α-cristobalite SiO2(101) with 4.9 single silanols per nm², band of the antisymmetric C-H stretch of CH3 bonded to C (2 modes per cell) at the reacting site before the step O-Ru(EtCp)* + N2H4 → O-Ru(NHNH2)* + EtCpH (earlier: Ru(EtCp)(dmpd) binds at O-H and loses dmpd as Hdmpd; dmpd = 2,4-dimethylpentadienyl), 1.6 nm² cell by DFT-PBEsol (remark: not checked against measurements; another conformer than in r2SCAN+rVV10) => surface-normal component of the infrared intensity per cell 9.1 km/mol